Calculated properties

Task: estimate the r2SCAN with spin-orbit coupling result for PoSb2Te2 in P-3m1.
Answer: E_inv (r2SCAN, negative for inverted bands) -0.13 eV

Q: What does DFT-r2SCAN give for BiRhO3 in Pnma?
A: The magnetic moment per atom is 0.0 μ_B/atom.

Q: What does DFT-r2SCAN give for AlCs2H5 in I4mm?
A: The volume per atom is 20 Å³/atom.

Q: What does DFT-HSE06 give for half-Heusler LiSbZn?
A: The static dielectric constant is 21.